Computed values

hydroxylated monoclinic HfO2(-111), with 2.3 terminal OH and 2.3 bridging OH per nm², reaction OH* + aniline → NHPh* + H2O, 1.31 nm² cell, gas at 10 Pa
functional: transition-state theory on ωB97M-V//r2SCAN+rVV10
remark: r2SCAN+rVV10 missed its lab check on sticking probabilities; a lower path may exist; an unconfirmed saddle; with estimated vibrations
Arrhenius activation energy of the reaction from the adsorbed state (250 °C): 1.36 eV
log10 of the rate constant of the reaction from the adsorbed state in s⁻¹ (250 °C): 0.7
log10 of the reverse rate constant in s⁻¹ (250 °C): 8.8
log10 of the reaction probability per collision (250 °C): -3.0

Pt3Ti (space group Pm-3m, no. 221), glide on (111) with slip vector 1/6[11-2], glide plane in the 2.26 Å interlayer gap
functional: DFT-r2SCAN
slip vector length: 1.601 Å

rutile titania (space group P4_2/mnm, no. 136), substitutional Ba impurity at the Ti site (Ba_Ti), using elemental reference phases for the atomic chemical potentials
functional: DFT-HSE06
remark: a hybrid suits this metal reservoir poorly; not checked against measurements
formation energy with Fermi level in mid gap: 7.13 eV
most stable charge with Fermi level in mid gap: -2 e
formation energy with Fermi level at valence band top (charge 0): 7.81 eV
formation energy with Fermi level at valence band top (charge -2): 10.53 eV

product-side complex on the gas-phase ligand-exchange pathway from TiCl4 + Al(C2H5)3 to Ti(C2H5)Cl3 + Al(C2H5)2Cl, spin-zero state
functional: PBE0-D3(BJ)//ωB97X-D3(BJ)
remark: not checked against measurements
enthalpy at 298 K relative to the separated reactants: -101.2 kJ/mol